First-principles data

Calculations on Pt3Ta2 in Fmmm with r2SCAN+SOC yield a mean density of states in a window of roughly ±0.4 eV centred on E_F of 0.550 states/eV per atom.
With SG4, we obtain for IrSrGe3 in Fmm2 a mean density of states in a window of roughly ±0.4 eV centred on E_F of 0.364 states/eV per atom.
Calculations on SnW3Se4Te4 in Pmm2 (in the unit cell of W3VSe4Te4) with hybrid DFT (HSE06) yield a mean density of states in a window of roughly ±0.4 eV centred on E_F of 0.310 states/eV per atom.
Calculations on InAg2 in Cmcm with hybrid DFT (HSE06) yield a mean density of states in a window of roughly ±0.4 eV centred on E_F of 0.256 states/eV per atom.
Calculations on ordered Zr1.5Ti0.5NbN3 in C2/m with optB86b-vdW yield a mean density of states in a window of roughly ±0.4 eV centred on E_F of 0.422 states/eV per atom.
With GAM, we obtain for TaZrB4 in P6/mmm (1/1 superlattice) a mean density of states in a window of roughly ±0.4 eV centred on E_F of 0.203 states/eV per atom, an unscreened plasma energy averaged over polarisation directions of 7.548 eV, an in-plane Drude plasma frequency of 7.655 eV, a c-axis Drude plasma frequency of 7.327 eV, a (ρλ)_avg over directions of 8.737 10⁻¹⁶ Ω m² and a basal-plane resistivity scaling figure of merit (ρ_0λ) of 8.514 10⁻¹⁶ Ω m².
Calculations on Ti8PbGe3 in Imm2 (at 2.5 GPa) with DFT (LDA) yield a mean density of states in a window of roughly ±0.4 eV centred on E_F of 0.867 states/eV per atom.
With SOGGA, we obtain for Zr8Pt2AgAu in I4/mmm a mean density of states in a window of roughly ±0.4 eV centred on E_F of 0.644 states/eV per atom and a mixing enthalpy with respect to P4/mmm Zr4PtAg and P4/mmm Zr4PtAu of -1.171 meV per atom.
Calculations on Ti5Si in Cmmm with DFT (LDA) yield a mean density of states in a window of roughly ±0.4 eV centred on E_F of 1.345 states/eV per atom.
With hybrid DFT (HSE06), we obtain for Pt2VTa in P4/mmm a mean density of states in a window of roughly ±0.4 eV centred on E_F of 0.388 states/eV per atom, an ω_max(Γ) of the simulation cell of 250.6 1/cm and a mixing enthalpy with respect to P4/mmm VPt and P4/mmm TaPt of -38.87 meV per atom.
With AM05, we obtain for CrWCu2Al2 in P4mm a mean density of states in a window of roughly ±0.4 eV centred on E_F of 0.453 states/eV per atom and a mixing enthalpy with respect to P4/nmm CrCuAl and P4/nmm WCuAl of 0.886 meV per atom.
Calculations on ordered Co2Si0.5Ge0.5 in P4/mmm with WC yield a mean density of states in a window of roughly ±0.4 eV centred on E_F of 1.530 states/eV per atom.
Calculations on GdIr2Si2 in I4/mmm (+2% biaxial strain in the (001) plane, other dimensions held) with DFT (PBEsol) yield a mean density of states in a window of roughly ±0.4 eV centred on E_F of 0.398 states/eV per atom, an ω_max(Γ) of the simulation cell of 462.3 1/cm, a maximum site-projected spin moment of 7.013 Bohr magnetons, an energy difference ΔE with respect to the unstrained lattice of 18.28 meV per atom and a mean in-plane normal stress in the tension-positive convention of 8.523 GPa.
With DFT (LDA), we obtain for SnCuNi2 in P4/mmm a mean density of states in a window of roughly ±0.4 eV centred on E_F of 0.506 states/eV per atom.
Calculations on Ta5TiN6 in Imm2 with LAK yield a mean density of states in a window of roughly ±0.4 eV centred on E_F of 0.128 states/eV per atom.
Calculations on Nb2SiGeSe2 in P-4m2 with r2SCAN+D3(BJ) yield a mean density of states in a window of roughly ±0.4 eV centred on E_F of 0.421 states/eV per atom and an ω_max(Γ) of the simulation cell of 439.4 1/cm.
Calculations on NbTaVC3 in C2 with DFT (PBEsol) yield a mean density of states in a window of roughly ±0.4 eV centred on E_F of 0.459 states/eV per atom.
Calculations on PtPdEuCaGe6 in Amm2 with hybrid DFT (HSE06) yield a mean density of states in a window of roughly ±0.4 eV centred on E_F of 0.287 states/eV per atom, a spin polarisation near the Fermi level of 1.64 %, a maximum site-projected spin moment of 6.954 Bohr magnetons and a mixing enthalpy with respect to Amm2 Eu2PdPtGe6 and Amm2 Ca2PdPtGe6 of 0.463 meV per atom.
With DFT (PBEsol), we obtain for Ca5NbO6 in C2/m (+2.4% uniaxial strain along [100]) a mean density of states in a window of roughly ±0.4 eV centred on E_F of 0.480 states/eV per atom, an energy difference ΔE with respect to the unstrained lattice of 4.365 meV per atom and a uniaxial stress σ (positive in tension) of 4.584 GPa.
With hybrid DFT (HSE06), we obtain for Sn2PtBaSi in I4mm a mean density of states in a window of roughly ±0.4 eV centred on E_F of 0.267 states/eV per atom, a Hill-averaged shear modulus G_H of 46.82 GPa, a Young's modulus (Voigt–Reuss–Hill average) of 116.7 GPa, an elastic constant C11 of 136.6 GPa, an elastic constant C12 of 39.23 GPa and an elastic constant C13 of 50.66 GPa.
With DFT (r2SCAN), we obtain for Y4Ti4SiGe3 in I4mm a mean density of states in a window of roughly ±0.4 eV centred on E_F of 0.930 states/eV per atom, an ω_max(Γ) of the simulation cell of 294.4 1/cm and a mixing enthalpy with respect to P4/nmm YTiGe and P4/nmm YTiSi of -0.217 meV per atom.
With hybrid DFT (HSE06), we obtain for TiTaN2 in P31m a mean density of states in a window of roughly ±0.4 eV centred on E_F of 0.273 states/eV per atom.
Calculations on NiPt5Cu4Ga2 in C2/m with r2SCAN+SOC yield a mean density of states in a window of roughly ±0.4 eV centred on E_F of 0.422 states/eV per atom.
With PBEsol+SOC, we obtain for MnScNa2Se4 in P2/m a mean density of states in a window of roughly ±0.4 eV centred on E_F of 0.240 states/eV per atom, a maximum site-projected spin moment of 3.800 Bohr magnetons and a largest absolute orbital contribution to an atom's magnetic moment of 0.024 Bohr magnetons.
Calculations on VZrS4 in P2/m with r2SCAN+D3(BJ) yield a mean density of states in a window of roughly ±0.4 eV centred on E_F of 0.413 states/eV per atom, a spin polarisation near the Fermi level of 85.40 %, an ω_max(Γ) of the simulation cell of 350.5 1/cm and a maximum site-projected spin moment of 1.180 Bohr magnetons.
With DFT (LDA), we obtain for Au5AgPtCd in Immm a mean density of states in a window of roughly ±0.4 eV centred on E_F of 0.336 states/eV per atom.
Calculations on Pt4S2Se5Te in P3m1 (+0.5% biaxial strain in the (0001) plane) with optB88-vdW yield a mean density of states in a window of roughly ±0.4 eV centred on E_F of 0.275 states/eV per atom.
Calculations on Mn2WSi in Ama2 with hybrid DFT (HSE06) yield a mean density of states in a window of roughly ±0.4 eV centred on E_F of 0.523 states/eV per atom, a Hill-averaged shear modulus G_H of 133.1 GPa, a Young's modulus (Voigt–Reuss–Hill average) of 345.8 GPa, an ω_max(Γ) of the simulation cell of 391.1 1/cm, a polycrystalline Poisson's ratio ν (Hill average) of 0.299 and a speed of sound (longitudinal, polycrystalline) of 6.455 km/s.
Calculations on ordered ZrNbAl0.75Ga0.25 in Amm2 with HSE12+SOC yield a mean density of states in a window of roughly ±0.4 eV centred on E_F of 0.612 states/eV per atom.
Calculations on ordered GeS0.5Se1.25Te0.25 in P3m1 with r2SCAN-L yield a mean density of states in a window of roughly ±0.4 eV centred on E_F of 0.285 states/eV per atom.
Calculations on ScFeCo2C in P4/mmm with SOGGA yield a mean density of states in a window of roughly ±0.4 eV centred on E_F of 0.675 states/eV per atom, a spin polarisation near the Fermi level of -25.76 % and a maximum site-projected spin moment of 0.505 Bohr magnetons.
With DFT (r2SCAN), we obtain for TiMoNbC3 in C2 a mean density of states in a window of roughly ±0.4 eV centred on E_F of 0.388 states/eV per atom and an ω_max(Γ) of the simulation cell of 698.8 1/cm.